When Sr₃LaC₂N₄F₅ (Cm, No. 8) is calculated with r2SCAN + SOC, the spin splitting of the valence band is 5 meV, the valence-band spin-splitting constant is 0.06 eV Å and the energy separation of the spin-split conduction bands is 0.00 meV.
When Sc₅P₃ (P6₃/mcm, No. 193) is calculated with r2SCAN meta-GGA, the interband imaginary permittivity ε″ at 0.5 eV is 42, the interband imaginary permittivity ε″ at 0.75 eV is 34, the interband imaginary permittivity ε″ at 1 eV is 24, the interband imaginary permittivity ε″ at 1.25 eV is 17, the interband imaginary permittivity ε″ at 1.5 eV is 16 and the interband imaginary permittivity ε″ at 2 eV is 10.
When Pd₈Si₂As (C2/m, No. 12) is calculated with r2SCAN meta-GGA, the V/N is 15 Å³ per atom.
When Y₂LaCa (R3̄m, No. 166) is calculated with r2SCAN meta-GGA, the absorption cross section per particle volume (C_abs/V) for a small sphere immersed in water, 400 to 700 nm is 24 μm²/μm³ and the absorption cross section per particle volume (C_abs/V) for a small sphere immersed in water, 700 to 1350 nm is 5.2 μm²/μm³.
We ran r2SCAN meta-GGA on MgCuZn4 (Pmma) and found that its formation energy is -0.1 eV per atom.
When V₆Cu₂O₁₅ (P1̄, No. 2) is calculated with r2SCAN+U, the average Bader volume per Cu atom is 13.5 Å3, the average Bader volume per V atom is 6.8 Å3 and the average Bader volume per O atom is 13.2 Å3.
When La2Ir (Cmc21) is calculated with r2SCAN meta-GGA, the minimum lanthanum–iridium bond distance d_min is 2.80 Å.
We ran r2SCAN meta-GGA on RuBiAs (P21/c) and found that its V/N is 21 Å³ per atom.
When Ag₃Sc₂Y₃ (Immm, No. 71) is calculated with r2SCAN meta-GGA, the interband imaginary permittivity ε″ at 0.5 eV is 68, the interband imaginary permittivity ε″ at 0.75 eV is 52, the interband imaginary permittivity ε″ at 1 eV is 35, the interband imaginary permittivity ε″ at 1.25 eV is 21, the interband imaginary permittivity ε″ at 1.5 eV is 13 and the interband imaginary permittivity ε″ at 2 eV is 11.
We ran r2SCAN meta-GGA on ScHfNb (P4/nmm) and found that its unscreened intraband plasma energy is 4.05 eV, its lowest bare plasma energy over all polarisations is 1.97 eV, its lowest plasmon frequency is 12.73 eV, its −ε_1/ε_2 at 633 nm is 0.30, its solar absorptance of an opaque sample is 39 % and its visible light transmittance of a 10 nm film is 31 %.
When AmO₈I₂ (P2₁/c, No. 14) is calculated with r2SCAN+rVV10, the density of states effective mass for electrons is 8.7 m_0, the conduction-band effective DOS at 300 K is 6.5e+20 cm^-3, the energy separation to the next conduction band of the same spin is 0.00 eV, the m_h* is 7.9 m_0, the m*_DOS,h is 7.8 m_0 and the hole effective density of states (Nv) at 300 K is 5.5e+20 cm^-3.
We ran r2SCAN meta-GGA on Mo₃RbS₃ (P6₃/m, No. 176) and found that its magnitude of the Mo quadrupole coupling constant is 3.61 MHz, its maximum molybdenum nuclear quadrupole resonance (NQR) frequency is 0.991 MHz, its EFG tensor eigenvalue V_zz for S is -2.88 ×10²¹ V/m², its η of the EFG at S is 0.11, its magnitude of the S quadrupole coupling constant is 4.84 MHz and its maximum sulfur nuclear quadrupole resonance (NQR) frequency is 2.42 MHz.
When Co5Cu (Amm2) is calculated with r2SCAN + SOC, the μ_orb of Cu (spins ∥ b) is 0.003 μB and the m_orb(Cu) for M ∥ c is 0.003 μB.
We ran r2SCAN meta-GGA on Mg₂AgK₃F₉ (C2/m, No. 12) and found that its average electron effective mass is 19.00 m_0.
When α-PbO2-type ZnF₂ is calculated with HSE06 hybrid DFT, the calculated direct band gap is 6.28 eV and the calculated band gap including spin-orbit coupling is 6.26 eV. In the lab, ZnF2 (P42/mnm) shows a band gap of 7.0 eV.
We ran r2SCAN+U on TlCrWO6 (P312) and found that its formation energy is -1.9 eV per atom.
When YPd2Ag (P4/mmm) is calculated with r2SCAN meta-GGA, the EFG tensor eigenvalue V_zz for Ag is -6.42 ×10²¹ V/m² and the η of the EFG at Ag is 0.00.
When SnInMg₂Sr (I4mm, No. 107) is calculated with r2SCAN meta-GGA, the number of 5p electrons per tin atom in filled states is 4.0 and the band center ε_5p − E_F of occupied Sn states is -2.24 eV.
When Ga₂Mg₃Sr₂ (C2/m, No. 12) is calculated with r2SCAN meta-GGA, the shear modulus G is 21.9 GPa, the Young's modulus (Y) is 53.9 GPa, the Poisson ratio is 0.23, the ρ is 3.36 g/cm^3, the bulk modulus B is 32.6 GPa and the universal anisotropy index A^U is 1.2.
When LaYV2O8 (I-4m2) is calculated with r2SCAN meta-GGA, the in-plane electron effective mass m*_ab is 1.4 m_0 and the c-axis electron effective mass is 1.1 m_0.
We ran r2SCAN+rVV10 shifted to the HSE06 gap on PtC8H12S4 (P-1) and found that its photon energy at which the direct absorption coefficient reaches 10 μm⁻¹ is 0.99 eV and its η_max of an ideal 0.5 μm thick solar cell (direct transitions only) is 20.2 %.
We ran r2SCAN+rVV10 on SbPO₂Cl₆ (P2₁/c, No. 14) and found that its formation energy is -1.3 eV per atom.
When HfAsS (Immm, No. 71) is calculated with r2SCAN meta-GGA, the shear modulus G is 75.1 GPa, the Young's modulus (Y) is 185 GPa, the Poisson ratio is 0.23, the ρ is 8.36 g/cm^3, the bulk modulus B is 112 GPa and the universal anisotropy index A^U is 0.46.
When CeCaNa₂F₈ (I4̄m2, No. 119) is calculated with HSE06 hybrid DFT, the calculated band gap is 4.7 eV.